crystal & system & theory & remark & result \\
\hline
an O vacancy in amorphous In-Ga-Zn oxide (In:Ga:Zn = 3:1:1) & 168-atom sample no. 2 & HSE06 + transition-state theory with r2SCAN prefactors & a learned potential made the glass; not checked against measurements & log10 of the diffusion pre-exponential factor D$_0$ in cm²/s, charge state +2, 100 to 400 °C -1.7 \\
low-density amorphous InGaZnO$_4$ (mass density 5.24 g/cm³) containing an H_i defect & 168-atom sample no. 1 & DD-PBE0 + transition-state theory with r2SCAN prefactors & a learned potential made the glass; the activation energy is too high, to judge by measurements & log10 of the diffusion pre-exponential factor D$_0$ in cm²/s, charge state +1, 100 to 400 °C -1.0 \\